According to GGA-PBEsol, antisite disorder in Al8Mo3 (space group C2/m) (long-range order parameter 0.01, where 1 is ordered and 0 random) (remark: a cell changed shape, which a film might not allow) has a shortest distance from Mo to the nearest Mo of 2.50 Å, a shortest distance from Mo to the nearest Al of 2.58 Å and a shortest distance from Al to the nearest Al of 2.61 Å.

According to GGA-PBEsol, antisite disorder in Al5Mo (space group R-3c) (long-range order parameter -0.01, where 1 is ordered and 0 random) (remark: a cell changed shape, which a film might not allow) has a shortest distance from Mo to the nearest Mo of 2.54 Å, a shortest distance from Mo to the nearest Al of 2.58 Å and a shortest distance from Al to the nearest Al of 2.60 Å.

According to GGA-PBEsol, randomly placed Si vacancies in MoSi2 (space group I4/mmm) (12.2 defects per 100 lattice sites, i.e. 18% of the Si sublattice) (remark: the lattice partly rebuilt itself on relaxing; a cell changed shape, which a film might not allow; not fully relaxed) has a shortest distance from Mo to the nearest Mo of 2.51 Å, a shortest distance from Mo to the nearest Si of 2.36 Å and a shortest distance from Si to the nearest Si of 2.30 Å.